Computed values

native-oxide model for ruthenium consisting of a disordered RuO2 layer on Ru(0001) with 3.8 OH per square nanometre, reaction O-H* + CoCp2 → O-Co(C5H5)* + CpH (CoCp2 = bis(cyclopentadienyl)cobalt), 1.57 nm² periodic slab model
functional: r²SCAN+rVV10
remark: one patch of a glass that a learned potential made
length of the new Co-O bond in the product: 1.83 Å